{"formula": "Mo2Se3Te", "sg": "Imm2", "case": "+1.5% biaxial strain in the (010) plane", "xc": "r2SCAN+rVV10", "average electron effective mass [m0]": 0.65}